{"formula": "Sn2S3Se", "sg": "Cm, No. 8", "case": "freestanding sheet, 1L", "xc": "PET-MAD-S 1.6+D3(BJ) (machine-learned potential)", "formation energy [eV per atom]": -0.48}
{"formula": "NiCuAl2", "sg": "Fm-3m, No. 225", "xc": "DFT-PBEsol", "formation energy [eV per atom]": -0.46}
{"formula": "Sc2AgGa2", "sg": "P4/mbm, No. 127", "xc": "DFT-HSE06", "remark": "doubtful: it includes the strain energy of another functional's geometry", "formation energy [eV per atom]": -0.57}
{"formula": "ZrAlNb2C3", "sg": "Cm, No. 8", "xc": "RPA@r2SCAN", "formation energy [eV per atom]": -0.41}
{"formula": "ZrTaSi", "sg": "I4/mmm, No. 139", "xc": "GAM", "remark": "doubtful: it includes the strain energy of another functional's geometry", "formation energy [eV per atom]": -0.82}
{"formula": "La3In2", "sg": "Immm, No. 71", "xc": "DFT-HSE06", "remark": "doubtful: it includes the strain energy of another functional's geometry", "formation energy [eV per atom]": -0.55}
{"formula": "Zr6N", "sg": "P-31m, No. 162", "xc": "DFT-PBEsol", "formation energy [eV per atom]": -0.58}
{"formula": "ThIr2Ge2", "sg": "P4/nmm, No. 129", "xc": "SevenNet-l3i5 (machine-learned potential)", "formation energy [eV per atom]": -0.82}
{"formula": "Cu2GaBSe4", "sg": "Ama2, No. 40", "xc": "DFT-r2SCAN", "formation energy [eV per atom]": -0.33}
{"formula": "K2LaBiSe4", "sg": "P2/m, No. 10", "xc": "DFT-PBEsol", "formation energy [eV per atom]": -1.29}
{"formula": "Cu2GeSTe2", "sg": "Imm2, No. 44", "xc": "vdW-DF3-opt1", "remark": "doubtful: it includes the strain energy of another functional's geometry", "formation energy [eV per atom]": -0.13}
{"formula": "LaAu2ZnGa2", "sg": "P-3m1, No. 164", "xc": "r2SCAN+SOC", "formation energy [eV per atom]": -0.59}
{"formula": "La2Mo2C3", "sg": "C2/m, No. 12", "xc": "DFT-PBEsol", "formation energy [eV per atom]": -0.23}
{"formula": "ScHfP2", "sg": "I4_1/amd, No. 141", "xc": "r2SCAN-L", "remark": "doubtful: it includes the strain energy of another functional's geometry", "formation energy [eV per atom]": -1.51}
{"formula": "TaNb2Ge6", "sg": "C222, No. 21", "xc": "WC", "formation energy [eV per atom]": -0.40}
{"formula": "Sc4RuAg3", "sg": "P4/mmm, No. 123", "xc": "SOGGA", "remark": "doubtful: it includes the strain energy of another functional's geometry", "formation energy [eV per atom]": -0.36}